Relaxed structures from a DFT study of CH3 adsorbed on Si-terminated IrSi(011) (axes b < a < c) precovered with 5.1 F per nm²

They can include metastable forms and reference structures, such as a clean host or a free molecule. Learned potentials proposed many of the starting structures, and made any amorphous part.

A slab (CF8H3Ir48Si48), relaxed in rev-vdW-DF2 with the first 48 atoms held:
108
Lattice="13.176 0 0 -5.5698 11.9409 0 0 0 22.5" pbc="T T F"
Si 6.923 2.416 6
Si -0.296 2.818 6
Si 2.237 5.401 6
Si 8.194 5.803 6
Si -2.449 8.386 6
Si 3.507 8.788 6
Si 6.04 11.371 6
Si -1.179 11.774 6
Ir 0.398 0.6 6.788
Ir 4.62 2.107 6.788
Ir 8.888 3.585 6.788
Ir -0.066 5.092 6.788
Ir 4.201 6.571 6.788
Ir 8.423 8.078 6.788
Ir -0.485 9.556 6.788
Ir 3.737 11.063 6.788
Ir 6.696 0.194 7.05
Ir 10.963 1.672 7.05
Ir 2.009 3.179 7.05
Ir 6.277 4.657 7.05
Ir -2.677 6.164 7.05
Ir 1.59 7.643 7.05
Ir 5.812 9.15 7.05
Ir -3.096 10.628 7.05
Si 2.703 0.961 7.837
Si 8.66 1.364 7.837
Si 11.193 3.947 7.837
Si 3.973 4.349 7.837
Si 6.506 6.932 7.837
Si -0.713 7.334 7.837
Si 1.82 9.917 7.837
Si 7.777 10.319 7.837
Si 12.434 0.724 8.916
Si 5.215 1.126 8.916
Si 7.747 3.709 8.916
Si 0.528 4.111 8.916
Si 3.061 6.694 8.916
Si 9.018 7.096 8.916
Si -1.625 9.68 8.916
Si 4.331 10.082 8.916
Ir 10.131 0.415 9.704
Ir 1.222 1.894 9.704
Ir 5.444 3.401 9.704
Ir 9.712 4.879 9.704
Ir 0.758 6.386 9.704
Ir 5.025 7.864 9.704
Ir -3.929 9.371 9.704
Ir 0.339 10.849 9.704
Ir 7.506 1.495 9.879
Ir -1.372 2.958 9.878
Ir 2.816 4.48 9.877
Ir 7.117 5.945 9.873
Ir -1.869 7.467 9.876
Ir 2.432 8.93 9.878
Ir 6.625 10.444 9.945
Ir -2.252 11.912 9.868
Si 3.507 2.262 10.701
Si 9.503 2.644 10.695
Si -1.182 5.251 10.699
Si 4.814 5.632 10.68
Si 7.309 8.231 10.721
Si 0.133 8.61 10.695
Si 2.621 11.217 10.709
Si -4.539 11.599 10.684
Si 0.12 2.087 11.929
Si 6.077 2.476 11.926
Si 8.612 5.084 11.928
Si 1.387 5.469 11.925
Si 3.942 8.062 11.917
Si -3.284 8.453 11.914
Si -0.752 11.038 11.926
Si 5.196 11.435 11.909
Ir 6.269 4.81 12.441
Ir 6.841 0.257 12.487
Ir 10.953 1.832 12.475
Ir 2.156 3.238 12.475
Ir -2.526 6.229 12.48
Ir 1.591 7.804 12.475
Ir -3.09 10.795 12.465
Ir 4.154 1.302 12.715
Ir 8.352 2.834 12.702
Ir -0.533 4.29 12.713
Ir 3.664 5.804 12.688
Ir 7.955 7.29 12.728
Ir -1.011 8.791 12.709
Ir 5.883 9.234 12.727
Ir 3.257 10.274 12.731
Ir 7.478 11.773 12.68
Si 9.037 0.632 13.576
Si 1.852 0.991 13.575
Si 4.356 3.599 13.573
Si 10.342 3.978 13.579
Si -0.323 6.579 13.584
Si 5.654 6.902 13.597
Si 8.234 9.569 13.573
Si 0.962 9.946 13.587
C 5.422 9.696 14.802
H 4.372 9.452 15.035
H 5.59 10.765 14.973
F 9.199 0.609 15.177
F 1.741 1.12 15.172
F 4.527 3.585 15.169
F 10.246 4.112 15.177
F -0.154 6.556 15.181
F 5.604 6.83 15.204
F 8.471 9.553 15.165
F 0.88 10.07 15.187
H 6.061 9.112 15.471

A slab (CF8H3Ir48Si48), relaxed in rev-vdW-DF2 with the first 48 atoms held:
108
Lattice="13.176 0 0 -5.5698 11.9409 0 0 0 22.5" pbc="T T F"
Si 6.923 2.416 6
Si -0.296 2.818 6
Si 2.237 5.401 6
Si 8.194 5.803 6
Si -2.449 8.386 6
Si 3.507 8.788 6
Si 6.04 11.371 6
Si -1.179 11.774 6
Ir 0.398 0.6 6.788
Ir 4.62 2.107 6.788
Ir 8.888 3.585 6.788
Ir -0.066 5.092 6.788
Ir 4.201 6.571 6.788
Ir 8.423 8.078 6.788
Ir -0.485 9.556 6.788
Ir 3.737 11.063 6.788
Ir 6.696 0.194 7.05
Ir 10.963 1.672 7.05
Ir 2.009 3.179 7.05
Ir 6.277 4.657 7.05
Ir -2.677 6.164 7.05
Ir 1.59 7.643 7.05
Ir 5.812 9.15 7.05
Ir -3.096 10.628 7.05
Si 2.703 0.961 7.837
Si 8.66 1.364 7.837
Si 11.193 3.947 7.837
Si 3.973 4.349 7.837
Si 6.506 6.932 7.837
Si -0.713 7.334 7.837
Si 1.82 9.917 7.837
Si 7.777 10.319 7.837
Si 12.434 0.724 8.916
Si 5.215 1.126 8.916
Si 7.747 3.709 8.916
Si 0.528 4.111 8.916
Si 3.061 6.694 8.916
Si 9.018 7.096 8.916
Si -1.625 9.68 8.916
Si 4.331 10.082 8.916
Ir 10.131 0.415 9.704
Ir 1.222 1.894 9.704
Ir 5.444 3.401 9.704
Ir 9.712 4.879 9.704
Ir 0.758 6.386 9.704
Ir 5.025 7.864 9.704
Ir -3.929 9.371 9.704
Ir 0.339 10.849 9.704
Ir 7.5 1.506 9.873
Ir -1.369 2.96 9.881
Ir 2.816 4.478 9.879
Ir 7.115 5.942 9.873
Ir -1.87 7.464 9.875
Ir 6.617 10.448 9.876
Ir -2.257 11.911 9.875
Ir 2.459 8.99 9.965
Si 3.507 2.26 10.696
Si 9.507 2.646 10.678
Si -1.184 5.251 10.697
Si 4.815 5.618 10.687
Si 7.318 8.229 10.695
Si 0.13 8.61 10.69
Si 2.619 11.271 10.698
Si -4.556 11.593 10.69
Si 0.103 2.047 11.928
Si 6.059 2.442 11.927
Si 8.609 5.054 11.922
Si 1.381 5.423 11.93
Si 3.91 7.984 11.913
Si -3.306 8.433 11.927
Si -0.774 11.002 11.925
Si 5.154 11.374 11.931
Ir 6.851 0.208 12.468
Ir 10.923 1.78 12.456
Ir 2.147 3.198 12.472
Ir 6.26 4.784 12.451
Ir -2.529 6.204 12.475
Ir 1.544 7.741 12.472
Ir 5.959 9.153 12.463
Ir -3.123 10.77 12.47
Ir 4.143 1.262 12.701
Ir 8.332 2.814 12.666
Ir -0.55 4.244 12.694
Ir 3.657 5.759 12.701
Ir 7.959 7.243 12.707
Ir -1.036 8.762 12.692
Ir 7.439 11.745 12.687
Ir 3.245 10.104 12.796
Si 9.002 0.626 13.545
Si 1.829 0.958 13.573
Si 4.349 3.549 13.576
Si 10.331 3.937 13.561
Si -0.34 6.536 13.584
Si 5.664 6.894 13.566
Si 8.153 9.543 13.572
Si 0.924 9.913 13.596
C 3.861 9.886 14.863
H 3.796 8.806 15.041
H 4.884 10.236 15.048
F 9.15 0.729 15.143
F 1.733 1.083 15.172
F 4.524 3.531 15.172
F 10.232 4.065 15.159
F -0.193 6.513 15.183
F 5.58 7.034 15.168
F 8.29 9.524 15.173
F 0.743 10.064 15.188
H 3.162 10.421 15.51

A slab (F8Ir48Si48), relaxed in rev-vdW-DF2 with the first 48 atoms held:
104
Lattice="13.176 0 0 -5.5698 11.9409 0 0 0 22.5" pbc="T T F"
Si 6.923 2.416 6
Si -0.296 2.818 6
Si 2.237 5.401 6
Si 8.194 5.803 6
Si -2.449 8.386 6
Si 3.507 8.788 6
Si 6.04 11.371 6
Si -1.179 11.774 6
Ir 0.398 0.6 6.788
Ir 4.62 2.107 6.788
Ir 8.888 3.585 6.788
Ir -0.066 5.092 6.788
Ir 4.201 6.571 6.788
Ir 8.423 8.078 6.788
Ir -0.485 9.556 6.788
Ir 3.737 11.063 6.788
Ir 6.696 0.194 7.05
Ir 10.963 1.672 7.05
Ir 2.009 3.179 7.05
Ir 6.277 4.657 7.05
Ir -2.677 6.164 7.05
Ir 1.59 7.643 7.05
Ir 5.812 9.15 7.05
Ir -3.096 10.628 7.05
Si 2.703 0.961 7.837
Si 8.66 1.364 7.837
Si 11.193 3.947 7.837
Si 3.973 4.349 7.837
Si 6.506 6.932 7.837
Si -0.713 7.334 7.837
Si 1.82 9.917 7.837
Si 7.777 10.319 7.837
Si 12.434 0.724 8.916
Si 5.215 1.126 8.916
Si 7.747 3.709 8.916
Si 0.528 4.111 8.916
Si 3.061 6.694 8.916
Si 9.018 7.096 8.916
Si -1.625 9.68 8.916
Si 4.331 10.082 8.916
Ir 10.131 0.415 9.704
Ir 1.222 1.894 9.704
Ir 5.444 3.401 9.704
Ir 9.712 4.879 9.704
Ir 0.758 6.386 9.704
Ir 5.025 7.864 9.704
Ir -3.929 9.371 9.704
Ir 0.339 10.849 9.704
Ir 7.507 1.501 9.88
Ir -1.371 2.96 9.88
Ir 2.82 4.486 9.88
Ir 7.118 5.945 9.88
Ir -1.866 7.471 9.88
Ir 2.432 8.93 9.88
Ir 6.624 10.457 9.88
Ir -2.255 11.916 9.88
Si 3.506 2.268 10.704
Si 9.505 2.643 10.704
Si -1.181 5.253 10.704
Si 4.818 5.628 10.704
Si 7.31 8.238 10.704
Si 0.132 8.613 10.704
Si 2.623 11.223 10.704
Si -4.554 11.599 10.704
Si 0.131 2.093 11.931
Si 6.088 2.495 11.931
Si 8.62 5.077 11.932
Si 1.401 5.48 11.931
Si 3.935 8.062 11.931
Si -3.286 8.466 11.932
Si -0.753 11.048 11.932
Si 5.204 11.452 11.931
Ir 6.855 0.265 12.486
Ir 10.961 1.845 12.486
Ir 2.168 3.251 12.486
Ir 6.275 4.83 12.486
Ir -2.519 6.235 12.486
Ir 1.589 7.816 12.485
Ir 5.971 9.221 12.485
Ir -3.098 10.8 12.486
Ir 4.164 1.312 12.717
Ir 8.361 2.835 12.717
Ir -0.522 4.298 12.716
Ir 3.675 5.821 12.717
Ir 7.968 7.282 12.716
Ir -1.011 8.806 12.717
Ir 3.282 10.268 12.716
Ir 7.478 11.791 12.717
Si 9.054 0.618 13.589
Si 1.863 1.003 13.588
Si 4.368 3.604 13.588
Si 10.352 3.989 13.589
Si -0.318 6.589 13.588
Si 5.666 6.973 13.588
Si 8.171 9.574 13.589
Si 0.98 9.958 13.588
F 9.216 0.593 15.186
F 1.771 1.14 15.185
F 4.531 3.578 15.185
F 10.26 4.126 15.185
F -0.154 6.562 15.185
F 5.574 7.113 15.184
F 8.332 9.546 15.186
F 0.888 10.096 15.185
